Calculated properties

| Formula | Symmetry | System | Theory | Result |
|---|---|---|---|---|
| triclinic Pd₂Pt₁₃ | P-1, No. 2 | - | PET-OMat-S (machine-learned potential) | bulk elastic modulus 237 GPa |
| orthorhombic V₄AlGa | Cmmm, No. 65 | - | DFT-PBEsol | atomic volume 13.6 Å³/atom |
| tetragonal K₂TlScCl₆ | P4/mmm, No. 123 | - | DFT-PBEsol | heat of formation -1.68 eV/atom |
| monoclinic Ti₂Si₂O₇ | C2/m, No. 12 | uniaxial [010] strain of +1.5% | DFT (LDA) | net spin moment 0.16 μB/atom |